DFT results

When SrRu₂O₆ (P3̄1m) (bands: r2scan) is calculated with r2SCAN, the width W of the frontier d bands is 2.36 eV, the strongest hopping in the frontier d bands is 0.373 eV, the dimensions in which the strong hoppings join the ions is 2 and the spread of the frontier d orbitals' levels is 0.22 eV. When Sr(VO)2(PO4)2 (Fdd2) (bands: r2scan) is calculated with r2SCAN, the width W of the frontier d bands is 0.35 eV, the strongest hopping in the frontier d bands is 0.037 eV and the spread of the frontier d orbitals' levels is 0.00 eV.